First-principles data

[PBEsol] asymmetric Σ17 GB (1 5̄ 5)∥(7̄ 1̄ 1) in bcc Mo, θ = 61.9°, with C on an interstitial site, site ranked 41 of 64 from the most stable by a learned potential, 0.71 solute atoms per nm² (remark: not checked against measurements; may depend on the cell's size): segregation energy relative to the most stable bulk Mo site (negative = bound) = -0.69 eV